## clean (010)-oriented NiSi surface (Pnma convention, b shorter than a and c), surface Ni atom (bonded to 4 Si, and to Cl of the adsorbate; 0.1 Å above the adsorbate-free surface's top heavy atom) beside intact adsorbed BCl3, adsorbed at an areal density of 0.89/nm²
r2SCAN+rVV10 results
remark: the thin slab distorts; the surface is metastable, as it has a lower form; at best metastable, as a reacted form is lower
shortest Ni-Si bond distance: 2.25 angstrom
maximum bond distance r_max(Ni–Si): 2.38 angstrom
Ni–Cl(ads) bond length: 2.40 angstrom